Computed values

isolated neutral C–Rh atom pair, lowest-lying state found, central collision (b = 0), energy in the centre-of-mass frame | scalar-relativistic MP2 (remark: not checked against measurements; far from CCSD(T), as second order isn't enough) | distance of closest approach (at 1 eV): 1.203 Å
isolated neutral Al–Ar atom pair, lowest-lying state found, central collision (b = 0), energy in the centre-of-mass frame | scalar-relativistic CCSD(T) (remark: not checked against measurements) | distance of closest approach (at 1 eV): 2.246 Å | distance of closest approach (at 3 eV): 1.876 Å | distance of closest approach (at 10 eV): 1.528 Å | distance of closest approach (at 30 eV): 1.243 Å | distance of closest approach (at 100 eV): 0.919 Å | distance of closest approach (at 300 eV): 0.636 Å
isolated neutral Na–Sr atom pair, lowest-lying state found, central collision (b = 0), energy in the centre-of-mass frame | scalar-relativistic MP2 (remark: not checked against measurements) | distance of closest approach (at 1000 eV): 0.4776 Å | distance of closest approach (at 3000 eV): 0.3112 Å
isolated neutral Xe–Tl atom pair, lowest-lying state found, central collision (b = 0), energy in the centre-of-mass frame | scalar-relativistic CCSD(T) (remark: not checked against measurements; lacks spin-orbit coupling, which matters here) | distance of closest approach (at 1 eV): 2.709 Å | distance of closest approach (at 3 eV): 2.380 Å | distance of closest approach (at 10 eV): 2.001 Å | distance of closest approach (at 30 eV): 1.665 Å | distance of closest approach (at 100 eV): 1.328 Å
isolated neutral Fe–Cd atom pair, lowest-lying state found, central collision (b = 0), energy in the centre-of-mass frame | scalar-relativistic MP2 (remark: not checked against measurements) | distance of closest approach (at 3000 eV): 0.4333 Å
an isolated pair of neutral Cl and Cu atoms, lowest electronic state found, head-on collision, by centre-of-mass energy | scalar-relativistic ωB97M-V (remark: not checked against measurements) | distance of closest approach (at 1000 eV): 0.491 Å | distance of closest approach (at 3000 eV): 0.3276 Å
isolated neutral He–Pd atom pair, lowest-lying state found, central collision (b = 0), energy in the centre-of-mass frame | scalar-relativistic CCSD(T) (remark: not checked against measurements) | distance of closest approach (at 1000 eV): 0.2724 Å | distance of closest approach (at 3000 eV): 0.1534 Å
isolated neutral Si–Sc atom pair, lowest-lying state found, central collision (b = 0), energy in the centre-of-mass frame | scalar-relativistic MP2 (remark: not checked against measurements) | distance of closest approach (at 1000 eV): 0.4349 Å | distance of closest approach (at 3000 eV): 0.2786 Å
isolated neutral Cr–Sb atom pair, lowest-lying state found, central collision (b = 0), energy in the centre-of-mass frame | scalar-relativistic LDA (remark: not checked against measurements) | distance of closest approach (at 1000 eV): 0.611 Å | distance of closest approach (at 3000 eV): 0.4322 Å
isolated neutral O–Kr atom pair, lowest-lying state found, central collision (b = 0), energy in the centre-of-mass frame | scalar-relativistic CCSD(T) (remark: not checked against measurements) | distance of closest approach (at 1 eV): 2.112 Å | distance of closest approach (at 3 eV): 1.499 Å | distance of closest approach (at 10 eV): 1.265 Å | distance of closest approach (at 30 eV): 1.065 Å | distance of closest approach (at 100 eV): 0.845 Å | distance of closest approach (at 300 eV): 0.635 Å
isolated neutral He–Cr atom pair, lowest-lying state found, central collision (b = 0), energy in the centre-of-mass frame | scalar-relativistic LDA (remark: not checked against measurements) | distance of closest approach (at 1000 eV): 0.2154 Å | distance of closest approach (at 3000 eV): 0.1132 Å
an isolated pair of neutral B and Cr atoms, lowest electronic state found, head-on collision, by centre-of-mass energy | scalar-relativistic PBE0 (remark: not checked against measurements) | distance of closest approach (at 1 eV): 1.437 Å | distance of closest approach (at 3 eV): 1.306 Å | distance of closest approach (at 10 eV): 1.101 Å | distance of closest approach (at 30 eV): 0.900 Å | distance of closest approach (at 100 eV): 0.688 Å | distance of closest approach (at 300 eV): 0.4976 Å
an isolated pair of neutral Ge and Mo atoms, lowest electronic state found, head-on collision, by centre-of-mass energy | scalar-relativistic ωB97M-V (remark: not checked against measurements) | distance of closest approach (at 1000 eV): 0.617 Å | distance of closest approach (at 3000 eV): 0.4417 Å
isolated neutral He–Zr atom pair, lowest-lying state found, central collision (b = 0), energy in the centre-of-mass frame | scalar-relativistic MP2 (remark: not checked against measurements) | distance of closest approach (at 1 eV): 1.733 Å | distance of closest approach (at 3 eV): 1.449 Å | distance of closest approach (at 10 eV): 1.175 Å | distance of closest approach (at 30 eV): 0.912 Å | distance of closest approach (at 100 eV): 0.642 Å | distance of closest approach (at 300 eV): 0.441 Å
isolated neutral Sc–Ta atom pair, lowest-lying state found, central collision (b = 0), energy in the centre-of-mass frame | scalar-relativistic Hartree-Fock (remark: not checked against measurements) | distance of closest approach (at 300 eV): 0.843 Å | distance of closest approach (at 1000 eV): 0.614 Å | distance of closest approach (at 3000 eV): 0.4381 Å
isolated neutral Tc–Ag atom pair, lowest-lying state found, central collision (b = 0), energy in the centre-of-mass frame | scalar-relativistic LDA (remark: not checked against measurements) | distance of closest approach (at 1 eV): 1.936 Å | distance of closest approach (at 3 eV): 1.839 Å | distance of closest approach (at 10 eV): 1.650 Å | distance of closest approach (at 30 eV): 1.418 Å | distance of closest approach (at 100 eV): 1.152 Å | distance of closest approach (at 300 eV): 0.919 Å
isolated neutral Kr–Ag atom pair, lowest-lying state found, central collision (b = 0), energy in the centre-of-mass frame | scalar-relativistic MP2 (remark: not checked against measurements) | distance of closest approach (at 1 eV): 2.290 Å | distance of closest approach (at 3 eV): 2.000 Å | distance of closest approach (at 10 eV): 1.701 Å | distance of closest approach (at 30 eV): 1.433 Å | distance of closest approach (at 100 eV): 1.147 Å | distance of closest approach (at 300 eV): 0.911 Å
isolated neutral Se–Xe atom pair, lowest-lying state found, central collision (b = 0), energy in the centre-of-mass frame | scalar-relativistic PBE0 (remark: not checked against measurements) | distance of closest approach (at 1000 eV): 0.681 Å | distance of closest approach (at 3000 eV): 0.478 Å
isolated neutral Sc–Cu atom pair, lowest-lying state found, central collision (b = 0), energy in the centre-of-mass frame | scalar-relativistic LDA (remark: not checked against measurements) | distance of closest approach (at 1 eV): 1.658 Å | distance of closest approach (at 3 eV): 1.556 Å | distance of closest approach (at 10 eV): 1.372 Å | distance of closest approach (at 30 eV): 1.168 Å | distance of closest approach (at 100 eV): 0.925 Å | distance of closest approach (at 300 eV): 0.707 Å
isolated neutral Se–W atom pair, lowest-lying state found, central collision (b = 0), energy in the centre-of-mass frame | scalar-relativistic Hartree-Fock (remark: not checked against measurements; lacks spin-orbit coupling, which matters here) | distance of closest approach (at 1 eV): 1.939 Å | distance of closest approach (at 3 eV): 1.845 Å | distance of closest approach (at 10 eV): 1.665 Å | distance of closest approach (at 30 eV): 1.442 Å | distance of closest approach (at 100 eV): 1.164 Å | distance of closest approach (at 300 eV): 0.912 Å
an isolated pair of neutral Si and Nb atoms, lowest electronic state found, head-on collision, by centre-of-mass energy | scalar-relativistic PBE0 (remark: not checked against measurements) | distance of closest approach (at 1 eV): 1.749 Å | distance of closest approach (at 3 eV): 1.669 Å | distance of closest approach (at 10 eV): 1.500 Å | distance of closest approach (at 30 eV): 1.277 Å | distance of closest approach (at 100 eV): 1.015 Å | distance of closest approach (at 300 eV): 0.757 Å
isolated neutral Ag–Lu atom pair, lowest-lying state found, central collision (b = 0), energy in the centre-of-mass frame | scalar-relativistic LDA (remark: not checked against measurements) | distance of closest approach (at 1 eV): 1.936 Å | distance of closest approach (at 3 eV): 1.842 Å | distance of closest approach (at 10 eV): 1.658 Å | distance of closest approach (at 30 eV): 1.438 Å | distance of closest approach (at 100 eV): 1.176 Å | distance of closest approach (at 300 eV): 0.945 Å
an isolated pair of neutral Al and Nb atoms, lowest electronic state found, head-on collision, by centre-of-mass energy | scalar-relativistic LDA (remark: not checked against measurements) | distance of closest approach (at 1000 eV): 0.509 Å | distance of closest approach (at 3000 eV): 0.3362 Å
an isolated pair of neutral Mn and Co atoms, lowest electronic state found, head-on collision, by centre-of-mass energy | scalar-relativistic PBE0 (remark: not checked against measurements) | distance of closest approach (at 1000 eV): 0.515 Å | distance of closest approach (at 3000 eV): 0.3597 Å
isolated neutral Ge–Hg atom pair, lowest-lying state found, central collision (b = 0), energy in the centre-of-mass frame | scalar-relativistic Hartree-Fock (remark: not checked against measurements) | distance of closest approach (at 1000 eV): 0.683 Å | distance of closest approach (at 3000 eV): 0.504 Å
isolated neutral Li–Pd atom pair, lowest-lying state found, central collision (b = 0), energy in the centre-of-mass frame | scalar-relativistic PBE0 (remark: not checked against measurements) | distance of closest approach (at 1 eV): 1.524 Å | distance of closest approach (at 3 eV): 1.384 Å | distance of closest approach (at 10 eV): 1.165 Å | distance of closest approach (at 30 eV): 0.946 Å | distance of closest approach (at 100 eV): 0.704 Å | distance of closest approach (at 300 eV): 0.500 Å
isolated neutral Ag–La atom pair, lowest-lying state found, central collision (b = 0), energy in the centre-of-mass frame | scalar-relativistic r2SCAN (remark: not checked against measurements; r2SCAN's free La atom has a configuration that isn't the lowest in CCSD(T)) | distance of closest approach (at 1 eV): 2.099 Å | distance of closest approach (at 3 eV): 1.964 Å | distance of closest approach (at 10 eV): 1.735 Å | distance of closest approach (at 30 eV): 1.490 Å | distance of closest approach (at 100 eV): 1.215 Å
isolated neutral Cl–As atom pair, lowest-lying state found, central collision (b = 0), energy in the centre-of-mass frame | scalar-relativistic Hartree-Fock (remark: not checked against measurements) | distance of closest approach (at 1000 eV): 0.517 Å | distance of closest approach (at 3000 eV): 0.3425 Å
isolated neutral Tc–W atom pair, lowest-lying state found, central collision (b = 0), energy in the centre-of-mass frame | scalar-relativistic ωB97M-V (remark: not checked against measurements) | distance of closest approach (at 300 eV): 0.938 Å | distance of closest approach (at 1000 eV): 0.713 Å | distance of closest approach (at 3000 eV): 0.526 Å
isolated neutral H–Hg atom pair, lowest-lying state found, central collision (b = 0), energy in the centre-of-mass frame | scalar-relativistic LDA (remark: not checked against measurements) | distance of closest approach (at 1 eV): 1.295 Å | distance of closest approach (at 3 eV): 1.174 Å | distance of closest approach (at 10 eV): 0.982 Å | distance of closest approach (at 30 eV): 0.776 Å | distance of closest approach (at 100 eV): 0.556 Å | distance of closest approach (at 300 eV): 0.3811 Å
isolated neutral F–Ru atom pair, lowest-lying state found, central collision (b = 0), energy in the centre-of-mass frame | scalar-relativistic Hartree-Fock (remark: not checked against measurements) | distance of closest approach (at 1 eV): 1.524 Å | distance of closest approach (at 3 eV): 1.457 Å | distance of closest approach (at 10 eV): 1.299 Å | distance of closest approach (at 30 eV): 1.106 Å | distance of closest approach (at 100 eV): 0.858 Å | distance of closest approach (at 300 eV): 0.658 Å
an isolated pair of neutral Be and Ge atoms, lowest electronic state found, head-on collision, by centre-of-mass energy | scalar-relativistic Hartree-Fock (remark: not checked against measurements) | distance of closest approach (at 1 eV): 1.718 Å | distance of closest approach (at 3 eV): 1.559 Å | distance of closest approach (at 10 eV): 1.298 Å | distance of closest approach (at 30 eV): 0.994 Å | distance of closest approach (at 100 eV): 0.703 Å | distance of closest approach (at 300 eV): 0.501 Å